Mn$_{2}$OsSi (F$\bar{4}$3m); DFT-r2SCAN; net magnetic moment μ: 1.81 μB/atom
C15 GdAl$_{2}$; DFT (LDA); net magnetic moment μ: 2.50 μB/atom; vs experiment: saturation moment per atom = 2.37 μB
Fe$_{7}$Cu (Fm$\bar{3}$m); rVV10; net magnetic moment μ: 2.16 μB/atom
CsCrAs$_{2}$S$_{7}$ (C2), on the lattice of CsCrP2S7; DFT-HSE06; net magnetic moment μ: 0.27 μB/atom